Computed values

| compound | space group | system | method | remark | result |
|---|---|---|---|---|---|
| HgLu | Pm-3m | same cell size and shape as LaHg | r²SCAN | - | DOS near E<sub>F</sub> (about ±0.2 eV) 0.622 states/eV per atom; ⟨v<sub>F</sub>⟩ 6.505 10⁵ m/s |
| Sn<sub>8</sub>AuSb | C222 | (001) plane strained biaxially by -2.4% | PW91 | doubtful: the k-mesh, or the interpolation on it, may be too coarse | DOS near E<sub>F</sub> (about ±0.2 eV) 0.490 states/eV per atom |
| NbTaZr<sub>2</sub>N<sub>4</sub> | Pmm2 | - | r²SCAN | - | DOS near E<sub>F</sub> (about ±0.2 eV) 0.308 states/eV per atom |
| BaAu5 | P6/mmm | +3% uniaxial strain along [1-100] | DFT-LDA | doubtful: the k-mesh, or the interpolation on it, may be too coarse | DOS near E<sub>F</sub> (about ±0.2 eV) 0.456 states/eV per atom |
| CuNi2O3 | I4/mmm | - | GGA-PBEsol | - | DOS near E<sub>F</sub> (about ±0.2 eV) 0.625 states/eV per atom; spin polarisation near the Fermi level 19.16 %; largest local spin magnetic moment μ<sub>spin</sub> 1.302 μ_B |
| ReMoS<sub>4</sub> | - | free-standing 2D crystal, biaxially strained in plane by +4% | GGA-PBE | - | DOS near E<sub>F</sub> (about ±0.2 eV) 0.433 states/eV per atom; strain energy E<sub>s</sub> 18.58 meV/atom; average in-plane stress σ<sub>2D</sub> (+ tensile, − compressive) 2.905 N/m |
| AlFe<sub>2</sub>Y<sub>2</sub>Sb | Amm2 | - | RPBE | - | DOS near E<sub>F</sub> (about ±0.2 eV) 0.982 states/eV per atom; spin polarisation near the Fermi level -9.41 %; largest local spin magnetic moment μ<sub>spin</sub> 1.931 μ_B |
| HfTiCO | R3m | - | DFT-LDA | - | DOS near E<sub>F</sub> (about ±0.2 eV) 0.351 states/eV per atom; ⟨v<sub>F</sub>⟩ 5.421 10⁵ m/s |
| RuMo | P-6m2 | under 7.5 GPa | rev-vdW-DF2 | - | DOS near E<sub>F</sub> (about ±0.2 eV) 0.901 states/eV per atom; ⟨v<sub>F</sub>⟩ 5.182 10⁵ m/s |
| nickel monosilicide | P2<sub>1</sub>3 | same cell size and shape as RuSi | revPBE | - | DOS near E<sub>F</sub> (about ±0.2 eV) 0.412 states/eV per atom |
| GaSn3 | Fm-3m | on the lattice of GaPb3 | revPBE | doubtful | DOS near E<sub>F</sub> (about ±0.2 eV) 0.710 states/eV per atom; ⟨v<sub>F</sub>⟩ 8.704 10⁵ m/s |
| Cr<sub>2</sub>Nb<sub>2</sub>CN | P4mm | -3% [100] uniaxial strain | SCAN | - | DOS near E<sub>F</sub> (about ±0.2 eV) 0.368 states/eV per atom |